First-principles data

Zr3TiN2 (Amm2), (010) surface, 7.7 Å film by PBE -> E_vac − E_F 3.35 eV
LaTaO4 (lanthanum tantalate) (I-4m2), (100) surface plane, 8.0 Å film by PBEsol -> VBM depth below vacuum 6.00 eV
Sb2Ge3O9 (P63/m), free-standing 2D crystal, 2 layers by r²SCAN+D3(BJ) -> CBM depth below vacuum 1.97 eV
PdTaNbS6, neutral Pd-on-S antisite (site 1 of 6) in a sheet, 27-atom cell, from the pure elements by LDA (remark: doubtful: it includes the strain energy of another functional's geometry) -> formation energy E_f 2.77 eV
NaLi3Nb4O12 (C2) by r²SCAN -> low-frequency dielectric constant 19.8
VTaO5 (P21/m), (010) surface plane, 9.3 Å film by vdW-DF2 -> CBM depth below vacuum 5.44 eV
chalcopyrite copper aluminum diselenide by PBEsol -> formation enthalpy -0.61 eV/atom
niobium iron antimonide half-Heusler, Ti_Nb, 1 in 8 by MACE-MPA-0 (machine-learned potential) -> substitutional energy -0.52 eV
InAlSc3N5 (Imm2) by LDA (remark: doubtful: it includes the strain energy of another functional's geometry) -> ΔE_mix vs. Immm Sc3In2N5 and Immm Sc3Al2N5 36.13 meV/atom
NiFe3Si2 (Amm2) by PET-OMat-S (machine-learned potential) -> formation enthalpy -0.28 eV/atom
Ga9In3Te2SeS9 (P31m) by HSEsol -> computed width of the largest electronic gap close to E_F 1.624 eV, computed electronic gap between occupied and empty levels 1.624 eV
YInV2O8 (I-4), neutral O vacancy (3-fold site), 24-atom cell by PBEsol+U -> computed electronic gap between occupied and empty levels 0.138 eV